{"compound": "ZrMnAu", "space_group": "C2/m", "system": "-3% biaxial strain parallel to (010)", "method": "PBEsol", "density of states within about 0.2 eV of the Fermi level [states/eV per atom]": 0.921, "spin polarisation near the Fermi level [%]": -4.21, "largest spin moment on one atom [μB]": 3.131, "energy relative to the unstrained cell [meV/atom]": 11.20, "mean in-plane stress, positive in tension [GPa]": -2.866}